First-principles data

[DFT-PBEsol] single W atom adsorbed on clean GaN(10-10) (remark: the same calculation in r2SCAN+rVV10 missed its lab check on metal adatoms; the adatom is metastable, as it's lower once it enters or rearranges the surface; functionals disagree on its spin): adatom binding energy relative to the free atom (negative = bound) = -4.929 eV
[transition-state theory on r2SCAN-D4//PBE0-D3(BJ)] gas-phase reaction Zn(NEtMe)2 + H2O → Zn(NEtMe)(OH) + HNEtMe (remark: not checked against measurements; the saddle lies below the separated products; the reactants first form a complex; the barrier from the reactants' complex may be much higher): log10 of the rate per molecule in s⁻¹ at a co-reactant partial pressure of 100 Pa and 200 °C = 6.0, log10 of the rate per molecule in s⁻¹ at a co-reactant partial pressure of 100 Pa and 300 °C = 5.3, log10 of the rate per molecule in s⁻¹ at a co-reactant partial pressure of 100 Pa and 400 °C = 4.9
[rev-vdW-DF2//r2SCAN+rVV10] (110) surface of germanium with every outermost atom terminated by a single hydrogen atom, etch step (*Ge)(*GeH)2GeH + HCl(g) → (*Ge)(*GeH)2GeCl + H2(g) (HCl replacing H), lateral cell size: 1.36 nm² (remark: not checked against measurements; a state may be no true minimum): energy of the adsorbed products relative to the separated reactants = -0.81 eV, energy required to desorb the volatile reaction product = 0.04 eV
[PBEsol on r2SCAN geometries] Nb [Im-3m], Si on Nb's site at the coherent twin boundary on (112), after sliding sideways from the ideal structure (remark: not checked against measurements; the reference site may not be converged): segregation energy at the site closest to the fault plane (negative = bound) = -0.129 eV
[DD-PBE0 on HSE06 geometries] B4 ZnO, nearest-neighbor Mg_Zn–V_Zn pair, charge +1, spin 3/2, about Cs symmetry, nucleus: O with 3 Zn at 2.01 to 2.02 Å, 3.63 Å from the atom with the most spin: isotropic ¹⁷O hyperfine constant A_iso = -16.9 MHz, anisotropic ¹⁷O hyperfine coupling constant b (A∥ = a + 2b) = -40.5 MHz, oxygen-17 quadrupole coupling constant (QCC) = -12.8 MHz, N↑ − N↓ in the atom's Voronoi cell = 0.826 electrons
[PBE0-D4//rev-vdW-DF2] solid Ti(C5Me5)2(OtBu), molecular solid, P21/c, 4 f.u. per primitive cell (remark: the same calculation in rev-vdW-DF2 missed its lab check on differences between like compounds): static sublimation energy without vibrational contributions = 102.9 kJ mol⁻¹, enthalpy of sublimation at 298 K, estimated as the static sublimation energy minus 2RT = 98.0 kJ mol⁻¹, D4 London dispersion contribution to the sublimation energy (no vibrations) = 123.6 kJ mol⁻¹
[DFT-r2SCAN] H_i point defect near the interface of a-Al2O3 on a-In3GaZn2O8, site in a-In3GaZn2O8 at 0.5 Å from interface no. 1, bound to 1 O in the +1 state and to 1 Ga plus 1 Zn in the -1 state (remark: one site in one model; the same calculation in HSE06 missed its lab check): effective electron correlation energy, U_eff, of the defect in charge state 0 = -3.47 eV
[PBEsol + transition-state theory with r2SCAN vibrations] Si adatom on the Si/Ta-terminated (101) surface of CuAl2-type Ta2Si, bulk-terminated, minimum-surface-energy termination (remark: the same calculation in r2SCAN missed its lab check on pure metals' adatoms; this ideal face wouldn't be stable in equilibrium; the path runs obliquely to this direction): log₁₀(D⊥ / cm² s⁻¹) of the defect at 300 °C, perpendicular to [-1-11] = -20.2
[CCSD(T)//ωB97X-D3(BJ)] exchange reaction WO2Cl2(g) + Si2H6(g) → WH(O)2Cl(g) + SiH3SiH2Cl(g) (remark: not checked against measurements): enthalpy of reaction at 298 K = 43.3 kJ mol⁻¹
[r2SCAN-D4/SMD//B3LYP-D4] the aqueous cleavage of the Si-O bond of Si(OH)3-OHf(OH)3 (a cluster model of a silicate of Hf) by H3PO4, 3 further explicit waters, etchant at 1 mol/L, associative path (remark: this method missed its lab check; the metal has fewer neighbors than in many solids, so may react far more easily than its film; the metal may hold too few waters; forms with a further bridge, which can be much lower, were left out): Δ‡G at 25 °C (greatest increase from the reactants or any preceding local minimum) = 65.7 kJ mol⁻¹, common logarithm of the transition-state theory (TST) rate per bond per second in 1 molar etchant at 25 °C = 1.3
[RPBE] interfacial nitrogen interstitial in coincidence-matched C54-TiSi2(001)/TiN(111) with the TiN slab terminated by Ti, solute coverage of one atom per 1.38 nm², surface unit cells matched 7:19, relative rotation 4.2°, -3.1% and -3.6% strain on TiN, a < b < c setting (remark: not checked against measurements; an idealized interface, with no sites tried inside the TiN; the host has moments that may be an artifact; the interface was relaxed in a higher electronic state): segregation energy at the most stable site, relative to an interstitial site in bulk TiSi2 (negative = favourable) = -2.25 eV
[r2SCAN+rVV10] amorphous WO3 with 4.1 OH/nm² (model of the native oxide on W), (ethylcyclopentadienyl)(pyrrolyl)ruthenium adsorbed, 1.46 nm² periodic slab model (remark: one patch of a glass that a learned potential made): change in the cell's dipole moment on adsorption (positive if its positive end points outward) = 0.80 e Å, ZPE correction to the adsorption energy = 0.06 eV, harmonic adsorption entropy at 250 °C and 1 bar = -207 J/(mol K)
[HSE06 on r2SCAN+rVV10 geometries] polar orthorhombic (Pca21) HfO2 with In on 12.5% of the cation sites and Ta on 12.5% of the cation sites, fully relaxed at zero stress, one Hf24In4Ta4O64 special quasirandom structure, uniform switching path that exchanges the polar and spacer layers (remark: not checked against measurements; may be too low, as this method's own top may lie elsewhere): switching barrier Eb = 19.5 meV per formula unit
[ωB97M-V//PBE0-D3(BJ)] gas-phase reaction Si(SiCl3)(OMe)3 → Si(OMe)3 + SiCl3: ΔH_diss(298 K) of the bond = 352.5 kJ mol⁻¹, ΔrG (298 K, 1 bar) = 296 kJ mol⁻¹, ΔrG (500 K, 1 bar) = 255 kJ mol⁻¹, ΔrG (700 K, 1 bar) = 214 kJ mol⁻¹
[RPBE] Mo monomer on Ru(10-10) (remark: the same calculation in r2SCAN+rVV10 missed its lab check on barriers; the program warned about an electronic state; the slab's magnetism may be an artefact): adatom–surface atom exchange barrier, Eex = 1.494 eV
[DFT-HSE06] LiPdH [P4/mmm], relaxed using the r2SCAN functional: resistivity–mean free path product for transport along a, constant-λ approximation = 15.3 ×10⁻¹⁶ Ω m², ρ₀λ product along c (constant mean free path approximation) = 15.4 ×10⁻¹⁶ Ω m², resistivity scaling figure of merit ρλ (constant-λ approximation, from orientation-averaged σ) = 15.4 ×10⁻¹⁶ Ω m²